| Crystal | Symmetry | Case | Theory | Result |
|---|---|---|---|---|
| CsInZrSe3 | Cmcm, orthorhombic | - | the learned potential PET-MAD, at its own relaxed structure and not DFT's | volume in a learned potential, at its own relaxed structure 35.08 Å³ per atom; formation energy in a learned potential, at its own relaxed structures -1.280 eV per atom; energy above rivals in a learned potential, at its own relaxed structures 80 meV per atom |
| K4Te2(CO3) | P-3m1, trigonal | - | r2SCAN meta-GGA | volume 26.9 Å³/atom |
| SrCaAl4O8 | Imm2, orthorhombic | - | r2SCAN meta-GGA | net magnetic moment 0.00 μB/atom |
| Ir2BeAl | P4/mmm, tetragonal | temperature: 1600 | PET-MAD, by classical dynamics at 300 K | linear thermal expansion at 300 K in dynamics under a universal potential 9.1 10⁻⁶/K |